DFT results

According to r2SCAN meta-GGA, Ba2RhAu in Amm2, No. 38 has an absorption cross section per unit volume of a small sphere in water from 400 to 700 nm of 20 μm²/μm³ and an absorption cross section per unit volume of a small sphere in water from 700 to 1350 nm of 5.7 μm²/μm³.
According to HSE06 hybrid DFT, CsBaFe3F12 in C2/c, No. 15 has a largest magnitude of the magnetisation integrated over one Fe-centred atomic sphere of 4.07 μB and a largest magnitude of the magnetisation integrated over one F-centred atomic sphere of 0.12 μB.